Simulation summary

r²SCAN run on InGaZnO4 with an amorphous structure, In atom (bonded to 5 O; 2.72 Å from the defect) at an O vacancy holding one H (charge +1; as H on metal; the missing O was bonded to 2 In and 1 Ga; nearest metals Ga at 1.9 Å, In at 2.1 Å, In at 2.7 Å, In at 3.5 Å and In at 3.6 Å) (remark: not checked against measurements; a learned potential made the glass; without the cell's charged background, about 0.2 eV higher per unit of positive charge; with the core hole its sign may differ) finished: ΔE_B(In 1s, initial state) with respect to the pristine-film In average = 0.27 eV, defect-induced initial-state shift in the In 1s binding energy of the same atom = 0.36 eV